Task: estimate the r2SCAN+rVV10 result for a freestanding sheet of Br3Cl2FV2.
Answer: magnetic moment 0.50 μB per atom

Q: What does PET-MAD-S 1.6 (machine-learned potential) give for the (11-20) surface of CdHg2STe2 (P3m1) (t_film = 4.5 Å)?
A: The surface energy is 0.17 J/m².

Q: What does r²SCAN give for ordered CdS0.8Se0.2 (Imm2)?
A: The formation energy is -0.78 eV per atom.

Task: estimate the r2SCAN+D4 result for a freestanding sheet of AlSe (C2/m) (1 monolayer).
Answer: cleavage energy 0.18 J/m²

In experiments on undoped AsGa (F-43m), the band gap is 1.43 eV (bulk).
Q: What does r2SCANh give for the Al_Ga defect in 2H-AsGa (1 out of 24)?
A: The calculated widest gap near the Fermi level is 1.619 eV and the calculated gap between filled and empty levels is 1.619 eV.

Q: What does PBE+D3(BJ) give for a sheet of HfSTe (P63mc) (4 layers)?
A: The cleavage energy is 0.44 J/m².

Q: What does PBE give for the V_O⁰ defect (next to 2 Zr) in NbO4Zr (P-4m2) (24-atom supercell, elemental reference states)?
A: The formation energy is 4.87 eV.

Task: estimate the PET-OMat-S (machine-learned potential) result for a neutral In-on-Al antisite (site 1 of 2) in Sc2In3Al3N8 (Cmm2) (32-atom cell, from the pure elements).
Answer: formation energy 2.77 eV

Q: What does PBEsol give for NiSi2Ti (P4/mmm)?
A: The lattice constant a is 3.771 Å and the lattice constant c is 3.497 Å.

Q: What does optB86b-vdW give for HgP4 (P2_1/c) (remark: doubtful: it includes the strain energy of another functional's geometry)?
A: The formation energy is 0.07 eV per atom.

Q: What does PBEsol give for Al2InO6Sc (Cm)?
A: The volume is 11.5 Å³ per atom.

Q: What does PBE give for the (11-20) surface of BrPTi2 (P-6m2) (t_film = 10.0 Å)?
A: The density of states within about 0.2 eV of the Fermi level is 0.946 states/eV per atom.